Simulation summary

Rb2OsBr5Cl (I4mm) by r2SCAN+rVV10 → closest Os–Cl contact distance 2.31 angstrom, closest Os–Br contact distance 2.45 angstrom, closest Rb–Br contact distance 3.60 angstrom
Sr2CeMnO6 (P21/c) by r2SCAN+U → closest Mn–O contact distance 1.92 angstrom, closest Ce–O contact distance 2.21 angstrom, closest Sr–O contact distance 2.56 angstrom
Ta4TiSe8 (No. 194) by r2SCAN meta-GGA → closest Ta–Se contact distance 2.57 angstrom, closest Ti–Se contact distance 2.59 angstrom
C6H18FeHgN4Sb2Se5 (P-1) by r2SCAN+rVV10 → closest N–H contact distance 1.02 angstrom, closest H–C contact distance 1.09 angstrom, closest N–C contact distance 1.47 angstrom, closest N–Fe contact distance 2.09 angstrom, closest Fe–Se contact distance 2.50 angstrom, closest H–Se contact distance 2.53 angstrom
In3NiCa3Si2 (No. 189) by r2SCAN meta-GGA → closest Ni–In contact distance 2.79 angstrom, closest In–Si contact distance 2.80 angstrom, closest Ca–Ni contact distance 3.00 angstrom
Al3AuPd4La2 (No. 115) by r2SCAN meta-GGA → closest Pd–Al contact distance 2.49 angstrom, closest Pd–Au contact distance 2.72 angstrom, closest La–Pd contact distance 3.20 angstrom
Pt3Hf2 (No. 139) by r2SCAN meta-GGA → closest Hf–Pt contact distance 2.74 angstrom, first-neighbor distance r(Pt–Pt) 2.86 angstrom
Ba6Bi2PS (P21/c) by r2SCAN+rVV10 → closest Ba–P contact distance 3.10 angstrom, closest Ba–S contact distance 3.11 angstrom, closest Ba–Bi contact distance 3.54 angstrom
TlCs3Te4 (No. 71) by r2SCAN+rVV10 → first-neighbor distance r(Te–Te) 2.79 angstrom, closest Tl–Te contact distance 3.26 angstrom, closest Cs–Te contact distance 3.86 angstrom
Al2Fe (No. 62) by r2SCAN meta-GGA → closest Fe–Al contact distance 2.47 angstrom
Li2NiGe3O8 (P4332) by r2SCAN+U → closest Ge–O contact distance 1.87 angstrom, closest Li–O contact distance 1.95 angstrom, closest Ni–O contact distance 2.08 angstrom
Zn4Pd3 (No. 71) by r2SCAN meta-GGA → closest Pd–Zn contact distance 2.62 angstrom, first-neighbor distance r(Zn–Zn) 2.62 angstrom
K2Tl3GaI6 (C2/m) by r2SCAN+rVV10 → closest Ga–I contact distance 3.30 angstrom, closest K–I contact distance 3.44 angstrom, closest Tl–I contact distance 3.46 angstrom
UNa5Te5 (No. 12) by r2SCAN+rVV10 → closest U–Te contact distance 2.97 angstrom, closest Na–Te contact distance 3.01 angstrom
ZrHf2As (No. 63) by r2SCAN meta-GGA → closest Hf–As contact distance 2.73 angstrom, closest Zr–As contact distance 2.87 angstrom
Zr8S3 (C2/m) by r2SCAN meta-GGA → closest Zr–S contact distance 2.60 angstrom
UK2TeO7 (No. 14) by r2SCAN meta-GGA → closest U–O contact distance 1.85 angstrom, closest Te–O contact distance 1.89 angstrom, closest K–O contact distance 2.64 angstrom
CuLa2Te (No. 63) by r2SCAN+rVV10 → first-neighbor distance r(Cu–Cu) 2.75 angstrom, closest La–Cu contact distance 2.91 angstrom, closest La–Te contact distance 3.22 angstrom
Na4NiTeO6 (P-1) by r2SCAN+U → closest Te–O contact distance 1.90 angstrom, closest Ni–O contact distance 2.10 angstrom, closest Na–O contact distance 2.24 angstrom
Zr6Ba2BBr17 (No. 87) by r2SCAN+rVV10 → closest Zr–B contact distance 2.33 angstrom, closest Zr–Br contact distance 2.68 angstrom, closest Ba–Br contact distance 3.31 angstrom
RhCaAs2 (No. 139) by r2SCAN meta-GGA → closest Rh–As contact distance 2.45 angstrom, first-neighbor distance r(As–As) 2.83 angstrom, closest Ca–As contact distance 2.99 angstrom
HfZr2NiRh2Al3 (Amm2) by r2SCAN meta-GGA → closest Ni–Al contact distance 2.44 angstrom, closest Rh–Al contact distance 2.71 angstrom, closest Hf–Rh contact distance 2.74 angstrom, closest Zr–Rh contact distance 2.76 angstrom
ZnMgS2 (No. 31) by r2SCAN meta-GGA → closest Zn–S contact distance 2.34 angstrom, closest Mg–S contact distance 2.43 angstrom
GaAgLa (No. 187) by r2SCAN meta-GGA → closest Ag–Ga contact distance 2.73 angstrom, closest La–Ga contact distance 3.18 angstrom, closest La–Ag contact distance 3.28 angstrom
Ni9ZnO10 (No. 2) by r2SCAN+U → closest Ni–O contact distance 2.08 angstrom, closest Zn–O contact distance 2.11 angstrom
C4H2Cl2N2 (No. 14) by r2SCAN+rVV10 → closest C–H contact distance 1.08 angstrom, closest C–N contact distance 1.32 angstrom, closest C–Cl contact distance 1.73 angstrom
VRhSe4 (No. 31) by r2SCAN+rVV10 → closest V–Se contact distance 2.32 angstrom, closest Rh–Se contact distance 2.46 angstrom
Au2Rb2SeS (No. 38) by r2SCAN+rVV10 → closest Au–S contact distance 2.32 angstrom, closest Au–Se contact distance 2.43 angstrom, closest Rb–Se contact distance 3.38 angstrom, closest Rb–S contact distance 3.39 angstrom
Mo3W (No. 10) by r2SCAN meta-GGA → first-neighbor distance r(Mo–Mo) 2.73 angstrom, closest W–Mo contact distance 2.73 angstrom
NiPd6Cu2 (Fmmm) by r2SCAN meta-GGA → closest Ni–Pd contact distance 2.59 angstrom, closest Pd–Cu contact distance 2.60 angstrom
BiSr2SbO6 (No. 201) by r2SCAN meta-GGA → closest Sb–O contact distance 1.99 angstrom, closest Bi–O contact distance 2.31 angstrom, closest Sr–O contact distance 2.52 angstrom
Na2Cu2UTe4 (C2/m) by r2SCAN+rVV10 → closest Cu–Te contact distance 2.64 angstrom, closest U–Te contact distance 3.04 angstrom, closest Na–Te contact distance 3.19 angstrom